Simulation summary

r²SCAN+D3(BJ)-ATM gives an Au-for-Pd substitution (Au_Pd) in Rb2PdH4 in P4_2/mnm (site fraction 1/8) a net spin moment of the cell of 1 μB and a largest spin moment on one atom of 0.029 μB.
HSE06 hybrid DFT gives a film, in (110) orientation, of NbPt4Pd2 (slab thickness of about 11 Å, indexed in the ordered cell, Pd atoms nearest the surface replaced with Ni) a work function of 5.17 eV.
DFT (PBEsol) predicts that Rb2TeSeS4 in P1 has a mean electronic relative permittivity of 7.277 and a long-wavelength refractive index (mean over directions) of 2.698.
DFT (PBEsol) predicts that Mg3Ir2RhGa3 in P-62m has a shear modulus (Hill average) of 57.79 GPa, a Young's modulus (Hill average) of 151.7 GPa, an elastic constant C11 of 237.7 GPa, an elastic constant C12 of 117.3 GPa, an elastic constant C13 of 88.21 GPa and an elastic constant C33 of 175.5 GPa.
rVV10 predicts that a neutral Se vacancy defect (Vac_Se) (site 7 of 7) in ordered InSe0.875S0.125 in P3m1 (vs. pure elements, 48 atoms/cell) has a formation energy of 2.15 eV.
r2SCAN meta-GGA gives VFe3 in Fmmm (remark: doubtful) a density of states within about 0.4 eV of the Fermi level of 0.541 states/eV per atom, a spin polarisation near the Fermi level of -46.29 % and a largest spin moment on one atom of 2.663 μB.
DFT (PBEsol) predicts that Ca2Pd(10-10) surface in P-62m (d_slab = 13.6 Å) has a surface energy of 0.55 J/m2.
vdW-DF2 predicts that Sc2Rh3Ga(10-10) surface in P-3m1 (d_slab = 3.8 Å) has a density of states within about 0.2 eV of the Fermi level of 0.424 states/eV per atom.
HSE06 hybrid DFT gives a neutral Co-on-Si antisite in CoAlSi in P21/m (36-atom cell, from the pure elements) (remark: doubtful: it includes the strain energy of another functional's geometry) a formation energy of 1.70 eV.
r2SCAN meta-GGA predicts that an Au-for-Cu substitution (Au_Cu) in Mg5CuO6 in C2/m (site fraction 1/4) (remark: doubtful: a missing or small moment may come from starting with too little spin, or none) has a net spin moment of the cell of 2 μB.
HISS gives TaW3Mo4(010) surface in Immm (d_slab = 8.9 Å) a density of states within about 0.2 eV of the Fermi level of 0.544 states/eV per atom.
PET-OMAD-S (machine-learned potential) predicts that an As-for-Si substitution (As_Si) (next to 6 Mo, 3 Si and 1 Ti) in Ti2Mo4Si5 in C2/c (site fraction 1/20) has a substitution energy of 0.73 eV.
DFT (PBEsol) predicts that a neutral Pt vacancy defect (Vac_Pt) (4-fold site) in Y2Pt3AgGe4 in P-4m2 (vs. pure elements, 30 atoms/cell) has a formation energy of 2.00 eV.
PET-OMAD-S+D3(BJ) (machine-learned potential) predicts that GaAl2PSb2 in Imm2 has a volume of 24.9 Å³/atom.
DFT (PBEsol) gives a Ga-for-Si substitution (Ga_Si) (site 3 of 4) in SnGeSi4N8 in Pm (site fraction 1/8) a lattice constant a of 7.913 Å, a lattice constant b of 3.038 Å, a lattice constant c of 7.995 Å, a mean distance from the doped site to its 4 nearest neighbours of 1.867 Å and a change in volume per atom of 2.271 %.
r²SCAN+rVV10 gives InAlSe2 in C2/c a volume of 26.2 Å³/atom.